Calculated properties

| compound | space group | system | functional | remark | result |
|---|---|---|---|---|---|
| gaseous ZrCp(OH)3⁻ | - | doublet, anion of: (cyclopentadienyl)trihydroxozirconium | ωB97X-D3(BJ) | the ion is at best metastable | minimum Hirshfeld N_α − N_β for one hydroxo ligand 0.03; highest hydroxo-ligand spin population (Hirshfeld) 0.05 |
| cubic Pt | Fm-3m, no. 225 | (111) cleavage through a layer of substitutional Cu on Pt sites, copper sheet concentration 3.72/nm², equivalent to 1 in every 4 primitive planar cells, neutral supercell, split at an interlayer distance of 2.27 Å | r2SCAN | a lower, probably false magnetic state was set aside | rigid separation energy in the large-separation limit 3.678 J m-2 |
| gas-phase EI fragmentation pathway BCl(NH₂) + e⁻ → [BCl]⁺ + NH₂ + 2e⁻ | - | - | B2GP-PLYP-D3(BJ)//ωB97X-D3(BJ) | not checked against measurements | 0 K thermochemical threshold energy 13.88 eV |
| monoclinic Ga₂O₃ | - | (Hᵢ + Li_{Ga}) complex, ground-state configuration in each charge state | r2SCAN | the supercell may bias an open shell's anisotropy; not checked against measurements | linear strain dependence of the formation energy under in-plane biaxial tension on (001), defect charge +1, Fermi level pinned at the valence band edge -151 meV/%; first derivative of the defect formation energy with respect to tensile strain, [100] uniaxial stress, q = +1, Fermi level pinned at the top of the valence band -98 meV/% |
| monoclinic InGaZnO₄ | P2/m, no. 10 | P_{O} center, Ga and Zn ordered in rows, charge +2, spin 1/2, on the O site with 2 Ga and 2 Zn at a mean 2.03 Å, about C1 symmetry, nucleus: Ga with 4 O at 1.85 to 2.18 Å and 1 P at 2.32 Å, 2.32 Å from the atom with the most spin | HSE06 | this charge is never the stable one; the isotropic part lacks core polarization | isotropic hf interaction constant a of ⁶⁹Ga 19.4 MHz; axial hyperfine coupling constant b of ⁶⁹Ga (with A∥ = a + 2b) 8.54 MHz |
| gas-phase reaction Ga(CH2Ph)Cl2 → GaCl2 + CH2Ph | - | - | a collision-limit estimate on CCSD(T)//PBE0-D3(BJ) | not checked against measurements | upper bound on log10(k∞/s⁻¹) at 200 °C -10.3; upper bound on log10(k∞/s⁻¹) at 300 °C -5.1; upper bound on log10(k∞/s⁻¹) at 400 °C -1.5 |
| Ga-substituted wurtzite Al₀.₇₅Sc₀.₂₅N (50% cation-site substitution) | - | fully relaxed, one Ga₂₄Sc₁₂Al₁₂N₄₈ SQS, uniform switching through the layered hexagonal (P6_3/mmc) structure | r²SCAN+rVV10 | not checked against measurements | polarization switching barrier 235.5 meV per formula unit; reaction energy of polarization switching, E_final − E_initial, without dopant rearrangement 3.5 meV per formula unit |
| the gas-phase reaction SiH3OCH(CH2N(CH3)2)(CH3) → CH3N(CH3)CH2C(CH3)O + SiH4 | - | - | r²SCAN-D4//PBE0-D3(BJ) | the same calculation in ωB97M-V missed its lab check on main-group barriers | activation enthalpy of an individual reaction step at 298 K 234.1 kJ mol⁻¹ |
| near-interface hydrogen interstitial in a-Al₂O₃/bixbyite-In₂O₃(001) | - | 7.3 Å into the bixbyite In2O3 from interface 1, bonded to 1 O at charge +1, bonded to 2 In at charge -1, Fermi level at the VBM of bixbyite In2O3, against H2 molecules | HSE06 | one site in one model; not checked against measurements | formation energy, charge state 0 2.61 eV; formation energy, charge state -1 4.87 eV |
| formation of [VF₆]⁻ and H₂O from [VF₅(OH)]⁻ and HF in aqueous media | - | - | DLPNO-CCSD(T)/CBS//B3LYP-D4 plus ωB97M-V/SMD solvation with no outer waters | not checked against measurements, and ωB97M-V/SMD's mean absolute error on binding constants is 8.1 log units; a large T1 diagnostic | log10(K_eq) at T = 25 °C 0.0 |
| bare (100) face of TiN | - | O atom (in C5H2F5O2; bonded to H and C, and to Ti of the surface; donating an H bond to O) of reacted hexafluoroacetylacetone (enol) (split into C5H2F5O2 (on Ti) and F (on Ti)), 0.86 nm⁻² coverage | PBEsol ΔSCF on r²SCAN+rVV10 geometries | its lab check passed, but had no case like this; other products may be lower | O 1s binding energy (referenced to the Fermi level, calibrated to one measured line) 533.97 eV |
| supported Pd_2 cluster on bare θ-TaN(0001), Ta-terminated | - | lowest-energy structure found, unreacted with the surface | RPBE | the same calculation in r2SCAN+rVV10 missed its lab check; this method wrongly makes the bulk metal magnetic | formation energy per atom with respect to bulk metal -1.20 eV |